First-principles data

Compound & Symmetry & System & Theory & Remark & Result \\
\hline
amorphous Si2N2O with 1.7 NH2, 3.4 OH and 3.4 NH per nm² & - & etch step (*NH)(*O)SiF2 + HF(g) → (*NH)SiF3 + *OH (HF breaking the Si-O back bond; once the site has reacted with 1 HF), at the Si that starts bonded to F at 1.58, F at 1.60, O at 1.62 and N at 1.68 Å, whose 1.62 Å bond breaks, 1.18 nm² cell & r²SCAN+rVV10 & not checked against measurements; one patch of a glass that a learned potential made; one site of one small amorphous model; the surface is metastable, as it has a lower form & adsorption energy before reaction (negative if bound) -1.03 eV; reaction energy (from the separated reactants to the product, at the best site found) -0.74 eV \\
AlTi2C & P63/mmc & Hf diffusion by exchange with a vacancy, on Al's site, paired with a vacancy of Al & PBEsol on r²SCAN geometries & the same calculation in r2SCAN missed its lab check; an upper bound; diffusion in real samples may be far faster & activation energy of diffusion with equilibrium vacancies (against bulk Al) 3.99 eV \\
amorphous ternary oxide containing indium and gallium in a mole ratio of 1 to 2 & - & Ga atom (bonded to 4 O; 2.50 Å from the defect) at interstitial H (charge -1; as a hydroxyl; nearest metals Ga at 2.4 Å, Ga at 2.5 Å, Ga at 2.7 Å, Ga at 2.8 Å and In at 3.2 Å) & HSE06 on r²SCAN geometries & such values missed their lab check; a learned potential made the glass; it may ionize in a larger cell; metals trap two of the electrons, and in HSE06 such forms are almost never as stable as charge +1 & quadrupole coupling C_Q of ⁷¹Ga -15.5 MHz \\
Ge monovacancy in the vicinity of the Si0.75Ge0.25(001)/SiO2 interface with Si0.75Ge0.25 epitaxially strained to Si & - & 2.1 Å into the Si0.75Ge0.25 from interface 1, at a site bonded to 1 Ge + 3 Si & HISS & one site in one model; the defect moves or rebonds away from this site; includes a wider rearrangement of the stack; its rebonding leaves an atom further out short of a bond; the same calculation in HSE06 missed its lab check & effective correlation energy U (charge 0) 0.58 eV; effective correlation energy U (charge -1) 1.00 eV \\
hexagonal gallium nitride & - & Si–N complex (Si(Ga)–N(i)), charge +1, spin 1/2, about Cs symmetry, nucleus: N with 1 N at 1.35 Å, 1 Si at 1.69 Å and 1 Ga at 1.94 Å, part of the defect, 1.35 Å from the atom with the most spin & r²SCAN on HSE06 geometries & - & quadrupole coupling eQVzz/h of ¹⁴N -5.27 MHz; net spin on the atom (in its Voronoi cell) 0.152 electrons \\
bare (0001) face of beta-Si3N4 & - & C atom (bonded to O and Co, and to N of the surface; one of 2 alike) of intact adsorbed CoCp(CO)2, coverage 0.67 per nm² & r²SCAN on r²SCAN+rVV10 geometries & the surface is metastable, as it has a lower form & Bader charge of C (ground state) 1.05 e \\
Ta & Im-3m & V migration by the vacancy mechanism, path: the lowest for long-range travel, on Ta's site, paired with a vacancy of Ta & DFT-r2SCAN & a rival form or path lies close; the same calculation in PBEsol missed its lab check & lowest principal value of the saddle's elastic dipole less the ground state's orientation average (positive if it expands the crystal) 0.9 eV; middle principal value of the saddle's elastic dipole less the ground state's orientation average (positive if it expands the crystal) 3.0 eV; highest principal value of the saddle's elastic dipole less the ground state's orientation average (positive if it expands the crystal) 3.0 eV \\
α-germanium & - & vacancy–H complex (Vac(Ge)–H(i)), net spin 1 μB at charge -2 and 0 μB at charge -3 & HISS & from an extrapolated curve; such barriers missed their lab check, and real ones can be far lower & Marcus capture barrier (electron capture at charge -2) 0.01 eV; Marcus capture barrier (hole capture at charge -3) 0.66 eV \\